[HSE06] PtPdNiGa (No. 47): density of states within about 0.4 eV of the Fermi level = 0.220 states/eV per atom, spin polarisation near the Fermi level = -21.03 %, largest spin moment on one atom = 0.938 μB
[LAK] Nb₂B₃ (No. 63): density of states within about 0.4 eV of the Fermi level = 0.271 states/eV per atom
[PBEsol] Ta6FeRu (C2/m), 2 + 2 superlattice: density of states within about 0.4 eV of the Fermi level = 0.709 states/eV per atom, shear modulus (Hill average) = 89.24 GPa, Young's modulus (Hill average) = 237.6 GPa, Poisson's ratio (Hill average) = 0.331, longitudinal speed of sound in a polycrystal = 4.690 km/s, transverse speed of sound in a polycrystal = 2.357 km/s
[optB88-vdW] BaSrAu3Al4As (Pmm2), 1 + 1 superlattice: density of states within about 0.4 eV of the Fermi level = 0.466 states/eV per atom
[MS-PBEl] Nb₃Si (No. 59): density of states within about 0.4 eV of the Fermi level = 0.732 states/eV per atom
[WC] Mn2NiPdAl4 (Pmmm), 1 + 1 superlattice: density of states within about 0.4 eV of the Fermi level = 0.484 states/eV per atom, spin polarisation near the Fermi level = -28.36 %, largest spin moment on one atom = 2.350 μB
[SCAN] Nb₂NiRu (No. 123), 1 + 1 superlattice: density of states within about 0.4 eV of the Fermi level = 0.873 states/eV per atom
[PBEsol] Cs2MoBr6 (P-3m1): density of states within about 0.4 eV of the Fermi level = 0.406 states/eV per atom, spin polarisation near the Fermi level = 99.34 %, largest spin moment on one atom = 1.595 μB
[OFR2] BaSrCaMg (No. 6), 2 + 2 superlattice: density of states within about 0.4 eV of the Fermi level = 1.162 states/eV per atom
[SOGGA] Eu2Ir3Pt (R-3m): density of states within about 0.4 eV of the Fermi level = 2.474 states/eV per atom, spin polarisation near the Fermi level = 77.68 %, largest spin moment on one atom = 6.409 μB
[HSE06] NbPd₄ (No. 87): density of states within about 0.4 eV of the Fermi level = 0.524 states/eV per atom
[WC] TlInSn₂Bi₂ (No. 6), 1 + 1 superlattice (remark: doubtful): density of states within about 0.4 eV of the Fermi level = 0.477 states/eV per atom